First-principles data

Compound	Method	Gate voltage Vg [V]	Capacitive effective thickness [nm]
F|Ge2|CH3 at −2.5% strain with 12×10¹² holes per cm²	Quantum ESPRESSO (PBE, charged gate)	-3.45	1.79